Q: What does DFT-r2SCAN give for an O atom (bonded to 1 In and 2 Ga; 2.28 Å from the defect) at an O vacancy (charge 0; the missing O was bonded to 2 In, 1 Ga and 1 Zn; nearest metals Ga at 1.5 Å, Zn at 1.8 Å, In at 2.0 Å, In at 2.5 Å and Zn at 3.3 Å) in InGaZnO₄ quenched into the amorphous state at 3 K ps⁻¹ (remark: not checked against measurements; a learned potential made the glass; with the core hole its sign may differ)?
A: The initial-state oxygen 1s core-electron binding energy minus its mean value in the film without defects is -0.18 eV and the initial-state O 1s core-level shift (CLS) from the same atom's binding energy in the pristine structure is -0.01 eV.